First-principles data

Within r²SCAN, FLi in No. 221 is found to have a magnetic moment of 0.00 μB per atom.
BaNiAs in P-6m2 was studied in r2SCAN+rVV10, where its magnetic moment equals 0.00 μB per atom.
BCY in No. 63 was studied in HSE06, where its magnetic moment equals 0.00 μB per atom.
C40 Si$_2$Ti in No. 180 was studied in r²SCAN, where its magnetic moment equals 0.00 μB per atom.
O$_6$SiSr$_2$V in No. 225 was studied in r²SCAN (remark: the magnetic order is undecided), where its magnetic moment equals 0.10 μB per atom.
Within PBEsol, CaAl2P2 in P63/mmc is found to have a magnetic moment of 0.00 μB per atom.
AcLiS$_2$ in No. 19 was studied in r²SCAN, where its magnetic moment equals 0.00 μB per atom.
Within r2SCAN+rVV10, CaAg3PS in F-43m is found to have a magnetic moment of 0.00 μB per atom.